[DFT-r2SCAN] Y₃IrAu₂ (P4/mmm, no. 123): plasma frequency = 5.30 eV, rms Fermi velocity = 6.48 ×10⁵ m/s, resistivity times mean free path = 11.9 ×10⁻¹⁶ Ω m², lowest plasma frequency = 4.44 eV, highest plasma frequency = 5.68 eV, resistivity times mean free path along best axis = 10.6 ×10⁻¹⁶ Ω m²